According to HSE06 ΔSCF, a Si atom (bonded to 4 O at 1.60 to 1.62 Å; 6.0 Å into the amorphous SiO2 from the interface) in a stack of model 4 of the SiO2/Si(001) interface (remark: atoms' shifts narrowly missed their lab check; one small model of the interface; the frozen core made Si's shifts 12% too large in test molecules; includes this model's interface dipole) has an EB − ⟨EB⟩ for Si 2p (average taken inside the Si layer) of 3.94 eV.